Pd5Ti3 in P4/mmm was studied in HSE06, where its computed energy gap equals 0.00 eV.